Computed values

Calculations on the band of the skeletal bend at SiH2 bonded to N and O (mixed with the skeletal bend at C bonded to three C and N; rock of CH3 bonded to C; one mode per cell) at the reacting site before the step O-SiH2(NHtBu)* + H2O → O-SiH2(OH)* + tBuNH2 (earlier: SiH2(NHtBu)2 binds at O-H and loses NHtBu as tBuNH2) on amorphous InGaZnO₄ with a surface OH density of 6.9 nm⁻² (in-plane cell area of 1.2 nm²) with r2SCAN+rVV10 (remark: one small patch, and a learned potential made the glass) yield a relative contribution of the named vibration to the band of 32 %. With RPBE ΔSCF on r2SCAN+rVV10 geometries, we obtain for an N atom (bonded to 2 C and Ti) of intact adsorbed Ti(NMe2)4 on adsorbate-free W (110) facet (at a coverage of 0.88/nm²) (remark: not checked against measurements; at best metastable, as a reacted form is lower; the hole is probably overscreened in this small cell; a charge-transfer final state, so the main line may lie higher) a N 1s binding energy shift with respect to N bound to 2 C and one Ti in gas-phase TDMAT (work function of the adsorbate-free surface added) of -0.17 eV. With GGA-PBEsol, we obtain for a tungsten adatom on niobium (110) (remark: the same calculation in r2SCAN+rVV10 missed its lab check on metal adatoms) an adsorption energy relative to the free atom (negative = bound) of -6.736 eV. Calculations on the reaction SiH3* → SiH2* + H* (decomposition of an adsorbed fragment; the group's H moves to a surface Si atom that is bonded to its site) at the two atoms of one dimer (Si-SiH3 and bare Si) on otherwise H-terminated 3C-SiC(001)-(2×1) surface (A = 1.52 nm² per surface cell) with transition-state theory on rev-vdW-DF2//r2SCAN+rVV10 (remark: r2SCAN+rVV10 missed its lab check on barriers) yield a log10 of the rate constant in s⁻¹ at 1100 °C of 9.4, a log10 of the rate constant in s⁻¹ at 1350 °C of 9.9 and a log10 of the rate constant in s⁻¹ at 1600 °C of 10.4. With HSE06 hybrid DFT, we obtain for a near-interface Ge DB (three Ge back bonds) with extra Cl in HfO₂/Ge(001) (0.4 Å beneath the top (001) surface of Ge in contact with HfO₂, interface 1) (remark: one site in one model) a total spin magnetic moment (q = 0) of 0.00 μ_B, a minimum bond length at the Cl atom (Cl–Ge bond), charge state 0 of 2.198 angstrom and an IAO partial charge on Cl (charge state 0) of -0.23 e. With r2SCAN on r2SCAN+rVV10 geometries, we obtain for Y on the Hf sublattice paired with a missing O atom at the 180° ferroelectric domain wall on (110) in polar orthorhombic (Pca2₁) Hf₀.₅Zr₀.₅O₂ (polar layers in register with the tetragonal pattern reversed, cation planes alternating along c, +1 charge state, complex at non-polar parent-cell coordinates (0, 0, 0) and (0.25, -0.25, 0.25), 3-fold O site, one defect per 74 Å² wall area, wall motion with O crossing the cation layer plane) (remark: not checked against measurements; depends on the cell's width) a clean-wall barrier for an equal wall area of 0.262 eV. Calculations on the reaction SiH2Cl2* → SiHCl2* + H* on Si-terminated PtSi(011) (axes b < a < c) precovered with 17.7 Pt per nm² (1.58 nm² cell) with optB88-vdW//rev-vdW-DF2 (remark: not checked against measurements; an adsorbed state may be short-lived; it may split as it lands) yield a reaction energy for separately adsorbed reactants and products of -1.17 eV. With r2SCAN meta-GGA, we obtain for an O atom (bonded to 3 In; 3.52 Å from the defect) at an O vacancy (charge 0; the missing O was bonded to 2 In and 2 Ga; nearest metals Ga at 1.6 Å, In at 1.8 Å, In at 2.5 Å, Ga at 2.8 Å and Zn at 2.9 Å) in a-In–Ga–Zn–O with cation ratio In:Ga:Zn = 2:3:1 (remark: such values missed their lab check; a learned potential made the glass) a ¹⁷O quadrupole coupling constant (C_Q) of 5.85 MHz and a quadrupolar asymmetry parameter η_Q of 0.27. With HSE06 hybrid DFT, we obtain for Cᵢ in rhombohedral YOF (remark: a lower state may be missing; the host's gap may be too narrow; this method missed its lab check) a (2−/4−) transition level above the valence band of 5.79 eV and a (2−/4−) transition level below the conduction band of 0.84 eV. With RPBE//r2SCAN+rVV10, we obtain for the reaction Cr(CH3COO)* + CH3COOH(g) → Cr(CH3COO)2* + H* (on O) at a top Cr atom (originally bonded to 5 O) on unpassivated Cr₂O₃(011̄2) surface (surface area of 1.32 nm² per cell) (remark: not checked against measurements; a state may be metastable) a ΔE_uptake of the ligand of -0.87 eV. With HSE06 ΔSCF on r2SCAN+rVV10 geometries, we obtain for an O atom (bonded to C, and to Hf of the surface) of intact adsorbed CO2 on am-HfO₂ with a surface F concentration of 6.7 at./nm² (at a coverage of 0.84/nm²) (remark: its lab check passed, but had no case like this; one small patch, and a learned potential made the glass; the surface is metastable, as it has a lower form; a bond of the surface opens) an O 1s core-level binding energy (CLBE, from the surface's pre-adsorption vacuum level, aligned to one measured peak) of 541.36 eV and an O 1s chemical shift referenced to the substrate's own O 1s line of 5.73 eV. Calculations on a Hf atom (bonded to 6 O at 2.01 to 2.31 Å and 1 F at 2.08 Å; bonded to the added F; 2.7 Å into the orthorhombic Hf0.5Zr0.5O2 from the electrode's outer plane that the polarization points towards) at F on O's site (3.8 Å into the orthorhombic Hf0.5Zr0.5O2 from the electrode's outer plane that the polarization points towards) in a stack of orthorhombic Hf₀.₅Zr₀.₅O₂ capacitor with TiN(111) electrodes and an excess of 5.6 oxygen atoms per nm² with LAK ΔSCF on r2SCAN geometries (remark: atoms' shifts narrowly missed their lab check; one small model of the interface; the oxide has a head-to-head domain wall; a final state screened by an electron from the metal, up to 1 eV under the poorly screened one; the oxide's binding energies are probably too high) yield a Fermi-referenced Hf 4f binding energy of the solid minus the vacuum-referenced value for HfF₄ gas of -8.06 eV.